Calculated properties

RhAl in Pm-3m, No. 221, hop of a host Rh atom into an adjacent Rh vacancy, hop length 2.98 Å, hop vector (1, 0, 0) in units of the lattice vectors a, b, c / r2SCAN meta-GGA (remark: not checked against measurements) / forward hop barrier: 3.57 eV
N-terminated (10-11) surface of ε-phase TaN with a layer of adsorbed F atoms, surface cell area 1.12 nm² / rev-vdW-DF2 (remark: the surface itself rearranges; at best metastable in rev-vdW-DF2; lies above a mixture of thinner and denser layers in rev-vdW-DF2; may be far too high, as forms that rebuild the surface were set aside) / φ (coverage 18.8 nm⁻²): 6.63 eV / mean Bader charge per adsorbate at 18.8 per nm²: -0.62 e
cation-anion co-doped m-HfO2 (P21/c), Sc on 3.12% of cation sites, H on 1.56% of anion sites, fully relaxed Hf31ScO63H supercell, one special quasi-random structure / DFT-LDA / mean static dielectric constant at fixed strain: 17.2 / smallest principal component of the clamped static dielectric tensor: 14.2 / intermediate principal value of the clamped static dielectric tensor: 17.9 / largest principal static dielectric constant at fixed strain: 19.7
near-interfacial V_O defect containing 2 added F atoms, a-Al2O3 on a-InGaZn4O7, 0.2 Å into the a-Al2O3 from interface 1 / HSE06 hybrid DFT (remark: one site in one model; a nearby site is lower; a lower state of another sort isn't counted; a lower structure may be missing; not checked against measurements) / F binding energy, positive when bound, referenced to 2 separate F_i 7.0 Å into a-InGaZn4O7, E_F at the VBM of a-InGaZn4O7: -2.82 eV / energy gained by binding 2 separate interstitial F atoms from 7.0 Å into a-InGaZn4O7 (positive if bound), E_F at the middle of the a-InGaZn4O7 band gap: 0.76 eV / dissociation energy into 2 separate interstitial F atoms 7.0 Å into amorphous InGaZn4O7 (positive if bound), Fermi level at the conduction band minimum of amorphous InGaZn4O7: 0.93 eV
reaction Sc(cyclo[CCHCHCHCH])* → Sc* + cyclo[CCHCHCHCH]* on Al/Sc-terminated Al3Sc(111) precovered with 10.3 N per nm², surface cell area 1.16 nm² / optB88-vdW//rev-vdW-DF2 (remark: the same calculation in rev-vdW-DF2 missed its lab check on clean surfaces' barriers; the barrier may be far too high, as the path may not begin at the reactant's lowest pose; the saddle has no imaginary mode on a rigid slab; the surface itself rearranges; the layer rearranges into a higher form than its reference, and a lower one may exist; may include a further rebuilding of the surface) / E_TS(covered) − E_TS(clean), both relative to the gas phase: -2.25 eV
In-Ga-Zn oxide (amorphous, 1:3:6 metal atomic ratio), O atom (bonded to 1 Ga and 2 Zn; 3.01 Å from the defect) at an O vacancy (charge +2; the missing O was bonded to 1 Ga and 3 Zn; nearest metals Ga at 2.1 Å, Zn at 2.4 Å, Zn at 2.4 Å, Zn at 2.6 Å and Zn at 2.9 Å) / LAK on r2SCAN geometries (remark: such values missed their lab check; a learned potential made the glass; includes a lasting rearrangement of the glass) / nuclear quadrupole coupling constant C_Q of ¹⁷O: 4.46 MHz
the reaction CoCl2* → CoCl* + Cl* on Co(0001) / RPBE//rev-vdW-DF2 (remark: it probably has a faster way to split) / forward barrier E_a,fwd, referenced to the adsorbed reactant: 0.29 eV / E_TS relative to the gas-phase reactant: -1.71 eV
Mg-Ti co-doped wurtzite GaN with 25% Mg and 25% Ti on the cation sites, stress-free, single Ga24Mg12Ti12N48 special quasirandom structure, collective polarization reversal through the hexagonal-BN-like intermediate / r2SCAN meta-GGA (remark: the same calculation in r2SCAN+rVV10 missed its lab check; real films switch at far lower fields) / forward intrinsic coercive field (maximum-slope estimate from the switching path): 18.4 MV/cm / intrinsic coercive field from max. dE/dP along the path, backward switching: 16.6 MV/cm
bare W(110), HfCl4 adsorbed on a full inhibitor layer of butylphosphonic acid (bound by BuPO3H2 → PC4H10O3* + ½ H2; 5.4 per nm²), 1.48 nm² cell / transition-state theory on r2SCAN+rVV10 (remark: not checked against measurements; the reference layer relaxed to a lower form; with estimated vibrations) / common logarithm of k_des in s⁻¹ for the molecularly adsorbed species leaving intact at 150 °C: 12.4
NH2/NH-terminated amorphous Si3N4 (4.3 NH2/nm², 4.3 NH/nm²), reaction [C2H3O2]* + Hf(NEtMe)4 → NEtMe* + [C2H3O2]Hf(NEtMe)3 (Hf(NEtMe)4 = tetrakis(ethylmethylamido)hafnium) at a full inhibitor layer of acetic acid (bound by AcOH + NH2* → C2H3O2* + NH3; 4.3 per nm²), 1.16 nm² slab cell, gas phase at 10 Pa / transition-state theory on ωB97M-V//r2SCAN+rVV10 (remark: not checked against measurements; crowded by its periodic images; from a constrained structure, not a true saddle; its edge-sharing tetrahedra may be unusually reactive; one patch of a glass that a learned potential made; the slab has a lower form; with estimated vibrations) / common logarithm of the forward reaction rate coefficient (per second, from the adsorbed state) at 250 °C: -14.1
MoP in P-6m2, H trapped at a vacancy of Mo, H next to 2 Mo, including the vacancy's formation, H taken from H2 gas, removed Mo referred to the pure element / RPBE on rescaled r2SCAN geometries (remark: not checked against measurements) / heat of solution without zero-point correction: 2.28 eV / E_sol incl. r2SCAN ZPE: 2.33 eV
gas-phase elimination of atomic chlorine from MoOCl⁺ yielding MoO⁺ / ωB97M-V//ωB97X-D3(BJ) (remark: not checked against measurements; a ground state's spin is unsure) / fragmentation energy at 0 K: 4.01 eV
amorphous In-Zn-O with In:Zn = 1:2, O vacancy (charge +1; the missing O was bonded to 4 Zn; nearest metals Zn at 1.9 Å, Zn at 1.9 Å, Zn at 2.0 Å, Zn at 2.4 Å and Zn at 3.4 Å) / LAK on r2SCAN geometries (remark: not checked against measurements; a learned potential made the glass; it may ionize in a larger cell; this form is never the stable one in HSE06) / square root of the second central moment of the full EPR spectrum due to In, Ga and H hyperfine interactions: 13.6 mT / RMS field spread σ_B of the whole In, Ga and H EPR hyperfine pattern about its center of gravity (largest single-nucleus contribution excluded): 11.9 mT / effective fraction of the ~160-atom cell over which the spin is delocalised (participation ratio): 0.103
clean Rh(111), C atom (bonded to 2 F, and to 2 Rh of the surface) of intact adsorbed CF2, surface concentration Γ = 1.01 nm⁻² / r2SCAN ΔSCF on r2SCAN+rVV10 geometries (remark: not checked against measurements) / work-function-corrected C 1s binding energy shift vs. C with 2 bonded F neighbours in CF2 vapour (Φ of the adsorbate-free surface added): -6.14 eV / C 1s binding-energy shift excluding final-state relaxation, with the pre-adsorption surface work function added (reference: C bonded to 2 F in gas-phase CF2): -0.30 eV / final-state (FS) term of the C 1s CLS (ref. C bound to 2 F in CF2 gas, adsorbate-free surface WF added): -5.84 eV
Pt(111)/a-Al2O3/Pt(111) stack, int. 2 / r2SCAN meta-GGA (remark: one small model of the interface) / n_Pt-Al (areal density of electrode-to-oxide bonds): 5.0 per nm² / mean electrode-to-oxide Pt-Al bond length: 2.65 Å / n_Pt-O (areal density of electrode-to-oxide bonds): 5.0 per nm² / mean electrode-to-oxide Pt-O bond length: 2.13 Å
CoSi in P213, No. 198, substitutional Co on the Si sublattice paired with a single Si vacancy / GGA-PBEsol (remark: the same calculation in r2SCAN missed its lab check on diffusion in compounds; uses lower magnetic states in which it wasn't relaxed) / effective energy of formation of the defect at 300 °C, stoichiometric crystal: 3.16 eV